With r²SCAN, we obtain for Li2CrO4 (Fd-3m, No. 227) a mean energy of the longitudinal polar phonons of 72 meV.